First-principles data

At the DFT-r2SCAN level, ZrTa2O7 (space group C2) shows a net magnetic moment μ of 0.0 μB/atom. At the optB86b-vdW level, RuC2O2F2 (space group Cmce) shows a net magnetic moment μ of 0.0 μB/atom. At the r2SCAN+U level, Ni5GeO8 (space group C2/m) shows a net magnetic moment μ of 0.0 μB/atom. At the DFT-r2SCAN level, FeP4 (space group C2221) shows a net magnetic moment μ of 0.0 μB/atom. According to DFT-r2SCAN, ScTi2B4C (space group P63/mmc) has a net magnetic moment μ of 0.0 μB/atom. According to DFT-r2SCAN, Li2MgHfNb2W3O18 (space group P1) has a net magnetic moment μ of 0.0 μB/atom. At the DFT-r2SCAN level, K6Ta3Nb3O12(BO3)4 (space group Pmc21) shows a net magnetic moment μ of 0.0 μB/atom. According to DFT-r2SCAN, CrB-type CaSi has a net magnetic moment μ of 0.0 μB/atom. At the r2SCANh level, BaCu2O4 (space group I41/a) shows a net magnetic moment μ of 0.0 μB/atom. At the HSE06+D3 level, HgI (space group P63/mmc) shows a net magnetic moment μ of 0.0 μB/atom. According to DFT-r2SCAN, Mg7Ti9N16 (space group P-42m) has a net magnetic moment μ of 0.0 μB/atom. At the DFT-r2SCAN level, SrTa4O11 (space group P6322) shows a net magnetic moment μ of 0.0 μB/atom. At the DFT-r2SCAN level, Ca2Hf2TiSn3O14 (space group Cc) shows a net magnetic moment μ of 0.0 μB/atom. According to r2SCAN+rVV10, CuAl3P2Se2 (space group P-4m2) has a net magnetic moment μ of 0.0 μB/atom. According to r2SCAN+rVV10, In4O5(NO3)2 (space group C2) has a net magnetic moment μ of 0.0 μB/atom. According to r2SCAN+rVV10, AgCuZnGaS4 (space group I-4) has a net magnetic moment μ of 0.0 μB/atom. At the DFT-HSE06 level, La2BiTh2SbO2NH (space group Pmm2) shows a net magnetic moment μ of 0.0 μB/atom. According to DFT-HSE06, MgAl2SiAs4 (space group I-4) has a net magnetic moment μ of 0.0 μB/atom. According to DFT-r2SCAN, FeBe2Si3 (space group I4cm) has a net magnetic moment μ of 0.0 μB/atom. According to rev-vdW-DF2, CaMgP2Se6 (space group R3) has a net magnetic moment μ of 0.0 μB/atom. According to DFT-r2SCAN, TiZn2Sn (space group P4/mmm) has a net magnetic moment μ of 0.0 μB/atom. According to DFT-r2SCAN, Zr3ON (space group R-3) has a net magnetic moment μ of 0.0 μB/atom. At the DFT-r2SCAN level, Na2Hf3S6 (space group C2/m) shows a net magnetic moment μ of 0.0 μB/atom. At the DFT-r2SCAN level, CsAu3S2 (space group P-3m1) shows a net magnetic moment μ of 0.0 μB/atom. At the DFT-r2SCAN level, PdP3 (space group Im-3) shows a net magnetic moment μ of 0.0 μB/atom. At the r2SCAN+rVV10 level, Mg3HgTe4 (space group P-4m2) shows a net magnetic moment μ of 0.0 μB/atom. According to DFT-HSE06, SbBO4 (space group I41/amd) has a net magnetic moment μ of 0.0 μB/atom. According to rev-vdW-DF2, InMoS3 (space group P312) has a net magnetic moment μ of 0.0 μB/atom. At the r2SCAN+U level, CuPd4O5 (space group Cccm) shows a net magnetic moment μ of 0.0 μB/atom. According to DFT-r2SCAN, SrMgSn2O6 (space group R3) has a net magnetic moment μ of 0.0 μB/atom. According to r2SCAN+rVV10, In4AsSe (space group P-3m1) has a net magnetic moment μ of 0.0 μB/atom. According to DFT-PBEsol, TbCuGeH2 (space group P63/mmc) (remark: 4f moments left out) has a net magnetic moment μ of 0.0 μB/atom.